{"compound": "reconstructed adsorbate-free β-Si3N4(0001)", "system": "one impact of a neutral 25 eV Cl atom, 0 K slab, normal-incidence trajectory whose line lies 1.78 Å from N 0.8 Å under the top and 0.46 Å from Si 1.9 Å under the top, taken at the projectile's force maximum", "method": "r2SCAN+rVV10 on r2SCAN geometries", "remark": "not checked against measurements; one trajectory, not a mean", "potential energy (relative to the slab at rest and the projectile far away) [eV]": 13.53}